DFT results

Calculations on Cd3Hg2Se5 [R3m] (+0.5% biaxial strain in the (10-10) plane) with CAM-B3LYP+SOC yield a computed bandgap of 2.73 eV. With vdW-DF-cx, we obtain for YTiRh2 [P4/mmm] a computed bandgap of 0.00 eV.